Calculated properties

| Formula | Space group | System | Functional | Remark | Surface energy per unit area [J/m2] | measured |
|---|---|---|---|---|---|---|
| Fe-Pt-Pd compound Fe3PtPd2 | Pmmm | (110) face, 4.3-Å-thick slab | DFT (PBEsol) | - | 1.98 | - |
| Ta3TiC3Si | Cm | (010) face, 4.6-Å-thick slab | r2SCAN meta-GGA | - | 3.08 | - |
| GaP (gallium(III) phosphide) | R-3m | (0001) face, 19.1-Å-thick slab | WC | doubtful: it includes the strain energy of another functional's geometry | 1.61 | GaP (F-43m): surface energy 2.6 J/m² (single crystal, (100) face, indentation bend fracture) |
| ordered Cd0.5Hg0.5Te | P3m1 | (11-20) face, 11.5-Å-thick slab | DFT (PBEsol) | - | 0.18 | - |
| Sc-Ru-Al compound Sc5RuAl4 | P4/mmm | (110) face, 9.3-Å-thick slab | DFT-LDA | doubtful: it includes the strain energy of another functional's geometry | 1.78 | - |
| La2AsSe | I4_1/amd | (001) face, 12.1-Å-thick slab | DFT (PBEsol) | - | 0.64 | - |
| Mo-Ni-Cu compound MoNi2Cu | P4/mmm | (110) face, 3.7-Å-thick slab | r2SCAN meta-GGA | - | 2.45 | - |
| KAcSeTe | R3m | (11-20) surface, 4.6 Å film | r2SCAN meta-GGA | - | 0.48 | - |